Q: What does r2SCAN meta-GGA give for neutral Ag on the Se site in AgCu₂SbSe₄ (space group I4̄2m) (32-atom supercell, elemental reference states)?
A: The formation energy is 1.2 eV.

Q: What does HSE06 hybrid DFT give for the neutral Sc vacancy in ScAu₄Zn₃ (space group P4/mmm) (32-atom supercell, elemental reference states) (remark: doubtful: it includes the strain energy of another functional's geometry)?
A: The formation energy is 2.6 eV.

Q: What does GGA-PBEsol give for neutral Si on the Ti site in HfTiSi₂O₈ (space group Immm) (48-atom supercell, elemental reference states)?
A: The formation energy is 1.8 eV.

Task: estimate the PET-MAD-S 1.6 (machine-learned potential) result for neutral interstitial Se in Ag₂SnSe₃ (space group Cm) (36-atom supercell, elemental reference states).
Answer: formation energy 0.7 eV

Q: What does r2SCAN meta-GGA give for a neutral Ni vacancy in YNi3AlB (space group P6/mmm) (36-atom cell, from the pure elements)?
A: The formation energy is 2.1 eV.

Task: estimate the TM result for a neutral Mo vacancy (site 4 of 4) in Mo5Cr3N8 (space group Pmm2) (32-atom cell, from the pure elements) (remark: doubtful: it includes the strain energy of another functional's geometry).
Answer: formation energy 0.4 eV

Q: What does GGA-PBEsol give for the neutral O vacancy (site 1 of 3) in gadolinium pyrosilicate (space group C2/m) (33-atom supercell, elemental reference states)?
A: The formation energy is 5.8 eV.

Task: estimate the HSE06 hybrid DFT result for a neutral S vacancy (site 2 of 8) in WMo2SnS8 (space group P3m1) (36-atom cell, from the pure elements) (remark: doubtful: it includes the strain energy of another functional's geometry).
Answer: formation energy 3.5 eV

Q: What does r2SCAN meta-GGA give for the neutral Pd vacancy (5-fold site) in CaPd₂GeSi (space group P4/nmm) (30-atom supercell, elemental reference states)?
A: The formation energy is 1.6 eV.

Task: estimate the r2SCAN+SOC result for the neutral Al vacancy (site 2 of 3) in Sr₂MgAu₃Al₄ (space group P4̄m2) (30-atom supercell, elemental reference states) (remark: doubtful: it includes the strain energy of another functional's geometry).
Answer: formation energy 1.6 eV

Task: estimate the HSE06 hybrid DFT result for a neutral H interstitial in BaIrGa2 (space group P63/mmc) (32-atom cell, from the pure elements) (remark: doubtful: it includes the strain energy of another functional's geometry).
Answer: formation energy -0.6 eV

Q: What does HSE06 hybrid DFT give for the neutral La vacancy in MgLaPd₂ (space group R3̄m) (64-atom supercell, elemental reference states) (remark: doubtful: it includes the strain energy of another functional's geometry)?
A: The formation energy is 3.8 eV.

Q: What does r2SCAN meta-GGA give for the neutral Hg vacancy (next to 3 S and 1 Se) in Hg₃S₂Se (space group Cm) (36-atom supercell, elemental reference states)?
A: The formation energy is 2.4 eV.

Task: estimate the TM result for a neutral Te vacancy in TaW3Se6Te2 (space group P-6m2) (36-atom cell, from the pure elements) (remark: doubtful: it includes the strain energy of another functional's geometry).
Answer: formation energy 2.8 eV

Q: What does r2SCAN meta-GGA give for the neutral Cd vacancy (next to 2 Se and 2 Te) in Cd₈SSe₂Te₅ (space group Pmm2) (32-atom supercell, elemental reference states)?
A: The formation energy is 3.0 eV.

Task: estimate the rev-vdW-DF2 result for the neutral Mo vacancy (site 4 of 4) in Mo₄SSe₅Te₂ (space group P3m1) (36-atom supercell, elemental reference states).
Answer: formation energy 3.8 eV

Q: What does r2SCAN meta-GGA give for neutral W on the vanadium site in Nb₂VWC₃ (space group R3m) (28-atom supercell, elemental reference states)?
A: The formation energy is 0.7 eV.

Task: estimate the GGA-PBEsol result for a neutral S vacancy (site 5 of 5) in Cd5ZnS5Te (space group Cm) (36-atom cell, from the pure elements).
Answer: formation energy 2.8 eV

Task: estimate the r2SCAN+SOC result for the neutral Te vacancy (site 2 of 5) in ordered ZnSe₀.₁₂₅Te₀.₈₇₅ (space group Cm) (32-atom supercell, elemental reference states) (remark: doubtful: it includes the strain energy of another functional's geometry).
Answer: formation energy 3.3 eV

Q: What does PET-OMAD-S (machine-learned potential) give for neutral Se on the Ge site (site 5 of 5) in SnGe₅Se₃Te₃ (space group Cm) (36-atom supercell, elemental reference states)?
A: The formation energy is 0.9 eV.

Task: estimate the PET-OMat-S (machine-learned potential) result for the neutral In vacancy in InAl₅N₆ (space group P3m1) (48-atom supercell, elemental reference states).
Answer: formation energy 4.4 eV

Task: estimate the DFT-LDA result for a neutral Te vacancy (next to 2 Mo and 1 W) in WMo3S4Te4 (space group Pmm2) (24-atom cell, from the pure elements) (remark: doubtful: it includes the strain energy of another functional's geometry).
Answer: formation energy 3.0 eV

Task: estimate the r2SCAN meta-GGA result for neutral P on the S site in a sheet of Ag₂CdP₂S₆ (33-atom supercell, elemental reference states).
Answer: formation energy 2.0 eV

Q: What does PET-OMat-S (machine-learned potential) give for the neutral Rh vacancy in CsCl-type SmRh (Sm-rich case, periodic cell with 32 atoms)?
A: The formation energy is -0.1 eV.

Task: estimate the PET-MAD-S 1.6 (machine-learned potential) result for the neutral Si vacancy (site 3 of 5) in Sn₃Si₅CGe₇ (space group Cm) (48-atom supercell, elemental reference states).
Answer: formation energy 3.0 eV

Task: estimate the HSE06 hybrid DFT result for the neutral O vacancy (next to 6 Mg) in Mg₃VO₄ (space group Pm3̄m) (32-atom supercell, elemental reference states) (remark: doubtful: it includes the strain energy of another functional's geometry).
Answer: formation energy 7.0 eV

Task: estimate the DFT-LDA result for neutral H in an interstitial position in NiCu₃ (space group I4/mmm) (Cu-rich case, periodic cell with 32 atoms) (remark: doubtful: it includes the strain energy of another functional's geometry).
Answer: formation energy -0.4 eV

Task: estimate the GGA-PBEsol result for neutral Ga on the Ir site (site 1 of 2) in Sc₅Ir₄Ga (space group P4/mmm) (40-atom supercell, elemental reference states).
Answer: formation energy 0.7 eV

Q: What does OFR2 give for neutral Ta on the Al site in TaFe₂Al (space group P4/mmm) (32-atom supercell, elemental reference states) (remark: doubtful: it includes the strain energy of another functional's geometry)?
A: The formation energy is 1.0 eV.

Task: estimate the r2SCAN meta-GGA result for neutral He in an interstitial position in CdAl₂Te₄ (space group P4̄2m) (28-atom supercell, elemental reference states).
Answer: formation energy 0.5 eV

Task: estimate the r2SCAN meta-GGA result for the neutral Se vacancy (site 4 of 4) in ZnIn₃AsSe₄ (space group P1) (36-atom supercell, elemental reference states).
Answer: formation energy 2.3 eV

Task: estimate the r2SCAN+D3(BJ) result for neutral He in an interstitial position in TlAu₃O₆ (space group C2/m) (30-atom supercell, elemental reference states).
Answer: formation energy 0.5 eV